DFT results

Hf3Se2 (space group #139) by optB86b-vdW → enthalpy of formation -1.0 eV/atom
LaYPd4 (space group #63) by DFT (r2SCAN) → D_calc 8.91 g/cm³, energy relative to the most stable decomposition products 33 meV per atom, E_coh 4.93 eV/atom, D(E_F) 0.28 per eV per atom